| compound | space group | functional | theoretical direct band gap [eV] |
|---|---|---|---|
| Al4 C1 N2 O1 | I-42m | sX-LDA | 3.261 |